DFT results

DFT-PBEsol gives orthorhombic Hf$_{2}$TaNbGe$_{2}$ in Immm a bulk modulus K of 163 GPa.
DFT-PBEsol predicts that cubic HfCu$_{4}$Al in F-43m has a DOS within ~0.4 eV of E$_{F}$ of 0.439 states/eV per atom.
DFT-PBEsol gives the Si$_{\mathrm{C}}$ defect (6-fold site) in orthorhombic Cr$_{3}$C$_{2}$ in Cmcm (1 out of 12) a substitution energy of 3.74 eV.
DFT (LDA) gives the Ga$_{\mathrm{Si}}$ defect (site 4 of 7) in orthorhombic SnGe$_{2}$Si$_{7}$ in Imm2 (1 out of 35) a calculated HOMO-LUMO gap of 0.000 eV.
HSE12s predicts that trigonal VHfNbC$_{3}$ in P3m1 has a DOS within ~0.2 eV of E$_{F}$ of 0.218 states/eV per atom.
HISS predicts that a (010)-oriented monoclinic Li$_{3}$Tl$_{2}$Br$_{5}$ surface in C2/m (8.3 Å slab) (remark: doubtful: it includes the strain energy of another functional's geometry) has a specific surface energy of 0.16 J/m².
r²SCAN+rVV10 gives a (100)-oriented monoclinic RbCrCl$_{3}$ surface in C2/c (12.0 Å slab) (remark: not the ground state) a net magnetization of 0.80 Bohr magnetons per atom.
DFT-PBEsol predicts that Co2Pt2PdNi in P4mm has a unit-cell edge length a of 2.659 Å and a unit-cell edge length c of 10.87 Å.
DFT-PBEsol gives a (110)-oriented tetragonal Fe$_{4}$NiAl$_{5}$ surface in P4/mmm (4.0 Å slab) an average distance from each atom to its closest neighbor of 2.477 Å, a vertical distance between the film's topmost and bottommost nuclei of 2.965 Å and a shortest interatomic distance d$_{min}$ of 2.443 Å.
DFT-HSE06 predicts that monoclinic CdHgZn$_{3}$Te$_{5}$ in Cm has a calculated E$_{g}$ of 1.41 eV.
DFT-HSE06 predicts that a (100)-oriented tetragonal K$_{2}$NaSbO$_{4}$ surface in I-4 (12.2 Å slab) (remark: doubtful: it includes the strain energy of another functional's geometry) has a specific surface energy of 0.30 J/m².
DFT-PBEsol predicts that Hf3Ti4N7 in R-3m has a DOS within ~0.4 eV of E$_{F}$ of 0.359 states/eV per atom.
DFT-PBEsol predicts that monoclinic Sr$_{2}$BiSbO$_{2}$Te$_{3}$ in Cm has a hole effective mass (harmonic mean over directions) of 0.305 m_0 and an enthalpy of mixing ΔH$_{mix}$ from the C2/m end members Sr$_{2}$Bi$_{2}$O$_{2}$Te$_{3}$ and Sr$_{2}$Sb$_{2}$O$_{2}$Te$_{3}$ of -0.335 meV/atom.
DFT-r2SCAN predicts that the Sn$_{\mathrm{Cu}}$ defect in orthorhombic La$_{2}$CuO$_{4}$ in Cmce (1 out of 4) has a unit-cell edge length a of 5.574 Å, a lattice parameter b of 12.88 Å, a unit-cell edge length c of 5.741 Å, an average distance from the dopant site to its 4 nearest neighbors of 2.025 Å and a lattice volume change on a per-atom basis of 8.151 %.
vdW-DF3-opt2 predicts that a (001)-oriented tetragonal PtCu$_{2}$ surface in I4$_{1}$/amd (22.3 Å slab) (remark: doubtful: it includes the strain energy of another functional's geometry) has a specific surface energy of 2.02 J/m².
DFT-r2SCAN predicts that the Se$_{\mathrm{Cl}}$ defect in cubic Sn$_{2}$F$_{3}$Cl in P2$_{1}$3 (1 out of 4) has a net spin magnetic moment per cell of 1 μB.
DFT-PBEsol predicts that a (001)-oriented tetragonal Li$_{2}$O surface in P4$_{2}$/mnm (12.2 Å slab) has an EA of 1.79 eV.
DFT-PBEsol predicts that a (110)-oriented cubic TiRhAs surface in F-43m (6.2 Å slab) has a workfunction of 4.21 eV.
DFT-PBEsol predicts that tetragonal Ti$_{4}$PtZn in P4/mmm has a V/N of 15.6 Å^3/atom.
DFT (LDA) predicts that a (11-20)-oriented hexagonal TiPo surface in P6$_{3}$/mmc (9.3 Å slab) has a workfunction of 3.80 eV.
Experimentally, undoped MgSiN2 (Pna21) has a band gap of 5.6 eV (X-ray emission and absorption). DFT-HSE06 predicts that the Pt$_{\mathrm{Si}}$ defect in orthorhombic MgSiN$_{2}$ in Pna2$_{1}$ (1 out of 8) has a calculated largest gap near E$_{F}$ of 1.853 eV, a calculated HOMO-LUMO gap of 1.562 eV, a net spin magnetic moment per cell of 2 μB and a maximum atom-resolved spin moment of 0.659 μB.
DFT-PBEsol predicts that the neutral Va$_{\mathrm{Pd}}$ defect in rhombohedral Sr$_{2}$Pd$_{3}$Ge in R-3m (24-atom simulation cell) has a DOS within ~0.4 eV of E$_{F}$ of 0.429 states/eV per atom.
DFT-r2SCAN predicts that a (11-20)-oriented rhombohedral Ta$_{3}$WC$_{3}$ surface in R3m (4.6 Å slab) has a DOS within ~0.2 eV of E$_{F}$ of 0.427 states/eV per atom.
r²SCAN+D3(BJ)-ATM gives a neutral Te vacancy (site 3 of 3) in Hf2TiSe3Te3 in P3m1 (36-atom cell, from the pure elements) an E$_{f}$ of 2.72 eV.
DFT-PBEsol predicts that the Br$_{\mathrm{Te}}$ defect in hexagonal Sc$_{3}$As$_{2}$Te in P6$_{3}$/mmc (1 out of 8) has a substitution energy of 0.09 eV.
DFT-HSE06 gives monoclinic CoPd$_{2}$PtNi$_{8}$B$_{4}$ in Cm a net magnetization of 0.28 Bohr magnetons per atom.
HISS gives rhombohedral IrRhCoNi in R3m a net magnetization of 1.19 Bohr magnetons per atom.
rVV10 predicts that the Se$_{\mathrm{Te}}$ defect (site 5 of 5) in monoclinic La$_{2}$Te$_{5}$ in P2$_{1}$/m (1 out of 20) (remark: doubtful: it relaxed to a cell whose proportions differ from the given one's by over 8%) has a substitution energy of 0.04 eV.
DFT-HSE06 predicts that a nanosheet of Y$_{2}$OBr$_{2}$ has a calculated largest gap near E$_{F}$ of 2.138 eV and a calculated HOMO-LUMO gap of 0.435 eV.
DFT-r2SCAN predicts that orthorhombic Co$_{2}$WGe$_{2}$ in Fmmm has an elastic Debye temperature θ$_{D}$ of 301.0 K.
HSE12+SOC predicts that Pb4O2SBr2 in C2/m has a calculated E$_{g}$ of 2.38 eV.
SCAN+rVV10 predicts that the (111) surface of Ra2Sn in Fm-3m (9.8 Å film) has an E$_{vac}$ − E$_{VBM}$ of 2.20 eV.